formula & case & method & result \\
\hline
ZrS$_{2}$Br$_{2}$ & substitutional Sb on the S site (site 1 of 2) in a sheet, 8.33% Sb & HSE06 hybrid DFT & height between the outermost atoms 4.530 Å; mean distance from the doped site to its nearest neighbour 2.385 Å; change in area per atom 1.665 % \\
GeS & substitutional N on the S site in a sheet, 3.7% N & r2SCAN meta-GGA & height between the outermost atoms 1.513 Å; mean distance from the doped site to its 3 nearest neighbours 1.953 Å; change in area per atom -1.002 % \\